First-principles data

* Ni2PdGe4 (space group R-3m), Pt at the Ni position, 1 in 8: r²SCAN lattice constant a 3.833 Å, c 25.58 Å, mean dopant–neighbour distance over the 8 closest atoms 2.566 Å, volume change per atom 2.026 %
* Sc3S4 (space group Cmmm): HSE (remark: doubtful: it includes the strain energy of another functional's geometry) formation energy per atom -2.14 eV per atom
* V3Zr3HfN7 (space group R3m): GGA-PBEsol incompressibility 274 GPa
* AgPt12Mg3 (space group P4/mmm), neutral N interstitial, 32-atom cell: HISS density of states N(E) averaged over approximately E_F ± 0.4 eV 0.540 states/eV per atom
* Cu2GeS3 (space group Imm2), Pb substituting for Cu, 1 in 10: r2SCAN+rVV10 density of states N(E) averaged over approximately E_F ± 0.4 eV 0.167 states/eV per atom
* Ga5InS6 (space group P3m1), Zn at the In position, 1 in 4: r2SCAN+D3(BJ)-ATM (remark: doubtful) total spin moment per cell 0.999 Bohr magnetons
* CuNi3Ca2Si2 (space group P3m1), neutral N interstitial, 32-atom cell, from the pure elements: HSE (remark: doubtful: it includes the strain energy of another functional's geometry) defect formation energy 0.12 eV
* TiPt8, (100) film, about 8 Å thick, with Rh for the outermost Pt: r²SCAN density of states N(E) averaged over approximately E_F ± 0.2 eV 1.377 states/eV per atom
* Ga2InS4 (space group Pm): DFT-LDA calculated energy band gap 0.00 eV
* AlMn3V2(110) slab (space group P4/mmm), 8.1 Å film: MACE-MPA-0 (machine-learned potential) surface energy γ 2.32 J m-2
* TiRh4In2Ga (space group P4/mmm): SG4 density of states N(E) averaged over approximately E_F ± 0.4 eV 0.566 states/eV per atom
* Al4CrHf(001) slab (space group Pmma), 13.1 Å film: PBEsol+DMFT largest local d moment surviving at long times in the paramagnet 3.362 Bohr magnetons, largest instantaneous d-electron local moment 3.619 Bohr magnetons